Simulation summary

Ag₂Al₈RhTi in P422, No. 89; r²SCAN+D3(BJ)-ATM; E_f -0.1 eV/atom
Ba₂S₂Te₂Zr in I4/mmm, No. 139; DFT-LDA (remark: doubtful: it includes the strain energy of another functional's geometry); E_f -1.8 eV/atom
In₅Mg₃Pt₄ in P4̄3m, No. 215; r²SCAN+rVV10; E_f -0.6 eV/atom
AuInS₂ in P4₂/m, No. 84; GGA-PBEsol; E_f -0.3 eV/atom